NiHg4 (Im-3m): theory against experiment

Formation energy: experiment: -2.4 kcal/mol, or -0.0208 eV/atom (formation enthalpy) | calculated: PET-OMat-S (machine-learned potential) 0.027 eV/atom; r2SCAN+rVV10 -0.014 eV/atom; r2SCAN meta-GGA -0.01 eV/atom
Lattice constant a: experiment: 6.016 Å (bcc); 6.01 Å (cI10) | calculated: DFT (PBEsol) 6.033 Å; r2SCAN meta-GGA 6.076 Å